DFT results

* tetragonal Mo₂Ti(110) surface (I4/mmm), 4.4 Å thick: MVS density of states within about 0.2 eV of the Fermi level 1.412 states/eV per atom
* rhombohedral Mo₃Ta₄(0001) surface (R3̄m), 13.1 Å thick: WC density of states within about 0.2 eV of the Fermi level 0.862 states/eV per atom
* rhombohedral Pd₃Ge₄ (R3̄m): HSE06 density of states within about 0.2 eV of the Fermi level 0.316 states/eV per atom
* tetragonal Ir₂SrAs₂(100) surface (I4/mmm), 6.1 Å thick: TM density of states within about 0.2 eV of the Fermi level 0.547 states/eV per atom
* tetragonal Au₃BaGe(100) surface (I4mm), 4.7 Å thick: r2SCAN+SOC density of states within about 0.2 eV of the Fermi level 0.587 states/eV per atom
* NbAu2 (P6/mmm), (11-20) surface, 9.2 Å film: HSE06 density of states within about 0.2 eV of the Fermi level 0.753 states/eV per atom
* orthorhombic NbW₂TiO₈(010) surface (Cmm2), 3.4 Å thick: r²SCAN density of states within about 0.2 eV of the Fermi level 0.688 states/eV per atom
* tetragonal WNb₂Si₂ (P4/mbm): PBEsol density of states within about 0.2 eV of the Fermi level 0.556 states/eV per atom, shear modulus (Hill average) 131.5 GPa, Young's modulus (Hill average) 330.7 GPa, elastic constant C11 410.5 GPa, elastic constant C12 155.4 GPa, elastic constant C13 155.2 GPa
* tetragonal Pt₃Sc₂Ca(110) surface (P4/mmm), 9.2 Å thick: LDA (remark: doubtful) density of states within about 0.2 eV of the Fermi level 0.523 states/eV per atom
* Nb4V2Mo3 (P-3m1): HSE06 density of states within about 0.2 eV of the Fermi level 0.861 states/eV per atom
* hexagonal Pt₂Si₃(101̄0) surface (P6₃/mmc), 13.5 Å thick: LDA density of states within about 0.2 eV of the Fermi level 0.418 states/eV per atom
* monoclinic LaTiO₃ (lanthanum titanium trioxide) (C2/m): PBEsol density of states within about 0.2 eV of the Fermi level 0.257 states/eV per atom